Computed values

Calculations on a chlorine dopant on a fluorine site (Cl_F) (next to 1 Co) in BiCo2F9 (space group P321) (sublattice concentration 1/27) with hybrid DFT (HSE06) (remark: not the ground state) yield a net spin magnetisation per cell of 24 μB and a maximum site-projected spin moment of 3.307 μB.
With r²SCAN+D4, we obtain for a neutral aluminum vacancy (V_Al) (site 3 of 4) in ordered Ga0.125Al0.875N (space group Fmm2) (cell size N_atoms = 48) (remark: doubtful: the moment doesn't fit the electron count, so bands are partly filled on this k-mesh) a net spin magnetisation per cell of 0.824 μB and a maximum site-projected spin moment of 0.364 μB.
With DFT (LDA), we obtain for a gallium dopant on a boron site (Ga_B) in tusionite (MnB2SnO6) (sublattice concentration 1/8) a net spin magnetisation per cell of 20 μB and a maximum site-projected spin moment of 4.467 μB.
With DFT (r2SCAN), we obtain for a lanthanum dopant on a strontium site (La_Sr) in Sr2RuAlO6 (space group Fm-3m) (sublattice concentration 1/8) (remark: not the ground state; doubtful: two programs disagree under PBEsol) a net spin magnetisation per cell of 11 μB.
Calculations on Ge substituting for P in LiMnPO5 (space group P-1) (1 in 4) with optPBE-vdW yield a net spin magnetisation per cell of 1 μB and a maximum site-projected spin moment of 2.505 μB.
With rev-vdW-DF2, we obtain for a neutral Zn vacancy (site 2 of 3) in Zn6S5Se (space group P31m) (36-atom cell) (remark: doubtful: the moment doesn't fit the electron count, so bands are partly filled on this k-mesh) a net spin magnetisation per cell of 0.969 μB and a maximum site-projected spin moment of 0.176 μB.
With r²SCAN+D4, we obtain for a selenium dopant on an iodine site (Se_I) (5-fold site) in Cs3LaI6 (space group P42/m) (sublattice concentration 1/24) a net spin magnetisation per cell of 1 μB and a maximum site-projected spin moment of 0.649 μB.
Calculations on a nickel dopant on an indium site (Ni_In) (site 2 of 2) in ε-InSe (space group P-6m2) (sublattice concentration 1/16) with DFT (LDA) yield a net spin magnetisation per cell of 1 μB and a maximum site-projected spin moment of 0.681 μB.
With DFT (r2SCAN), we obtain for a lithium dopant on a tungsten site (Li_W) in Ba2WO5 (space group Pnma) (sublattice concentration 1/4) a net spin magnetisation per cell of 1 μB and a maximum site-projected spin moment of 0.372 μB.
With HSEsol, we obtain for a neutral lanthanum vacancy (V_La) in LaFe2 (space group Fd-3m) (cell size N_atoms = 24) (remark: doubtful) a net spin magnetisation per cell of 34.09 μB.
Calculations on a gallium dopant on a cobalt site (Ga_Co) in CdCo2F6 (space group P-31m) (sublattice concentration 1/6) with DFT-PBEsol (remark: doubtful: it relaxed to a cell whose proportions differ from the given one's by over 8%) yield a net spin magnetisation per cell of 14.07 μB and a maximum site-projected spin moment of 2.516 μB.
Calculations on a phosphorus dopant on a sulfur site (P_S) (site 4 of 5) in ordered GaTe0.375S0.625 (space group P1) (sublattice concentration 1/10) with r²SCAN+D3(BJ) (remark: doubtful) yield a net spin magnetisation per cell of 0.333 μB and a maximum site-projected spin moment of 0.059 μB.